{"compound": "4H-silicon carbide", "space_group": "#186", "system": "vanadium-on-silicon substitution complexed with a magnesium-on-silicon substitution, 4H polytype, charge +1, spin 1, on the hexagonal site of Si and the quasi-cubic site of Si, about Cs symmetry, nucleus: Si with 4 C at 1.85 to 1.88 Å, 1.85 Å from the atom with the most spin, mean of 2 alike", "method": "DD-PBE0 on HSE06 geometries", "remark": "the isotropic part lacks core polarization", "Fermi-contact hyperfine coupling a for silicon-29 [MHz]": 11.1, "anisotropic HF interaction constant b for ²⁹Si (defined by A∥ = a + 2b) [MHz]": -0.46}